HSE run on TaAs (Pnma) finished: density of states within about 0.4 eV of the Fermi level = 0.304 states/eV per atom
GGA-PBEsol run on Ir4In3Pb3 (P2/c), 2 + 2 superlattice finished: elastic Debye temperature = 195.6 K
r²SCAN+D3(BJ) run on 3R-NbS2 finished: density = 4.471 g/cm³, mean distance to the nearest neighbour = 2.472 Å, lattice constant a = 3.333 Å, lattice constant c = 18.19 Å, mean distance from S to its 3 nearest neighbours = 2.472 Å; vs experiment: density 4.4 g/cm³ (rhombohedral, 298 K), a = 3.34, c = 17.86 Å
OFR2 run on Pd2Pt2CoNi (P4mm, tetragonal), 1 + 1 superlattice (remark: doubtful: it includes the strain energy of another functional's geometry) finished: energy of formation = -0.06 eV/atom
HSE run on SiGeO4 (P2221), 4 + 4 superlattice finished: mean electron mass = 0.76 m_e
SCAN+rVV10 run on wolframite-type MgMoO4 (P2/c, monoclinic) (remark: doubtful) finished: hole mass (harmonic mean over directions) = 2.932 m_e
HSE run on MnZnMo2O8 (P2, monoclinic), 1 + 1 superlattice finished: largest spin moment on one atom = 4.495 μB
GGA-PBEsol run on Mg2Zn2Cd2S4TeSe (Cm), 2 + 2 superlattice (remark: doubtful) finished: hole mass (harmonic mean over directions) = 0.325 m_e
MACE-MPA-0 (machine-learned potential) run on ordered HfTa0.5Nb0.5Cr4 (P-4m2, tetragonal), 1 + 1 superlattice finished: volume = 14.6 Å³/atom
MS2 run on Zr2Ta2FeCo (P4212), 1 + 1 superlattice finished: density of states within about 0.4 eV of the Fermi level = 1.102 states/eV per atom
HSE run on ordered Zr0.5Ti0.5MoMgC (P3m1, trigonal), 2 + 2 superlattice (remark: doubtful: it includes the strain energy of another functional's geometry) finished: energy of formation = -0.28 eV/atom
SCAN run on SrPbH2O2ClBr (P3m1), 1 + 1 superlattice finished: volume = 19.1 Å³/atom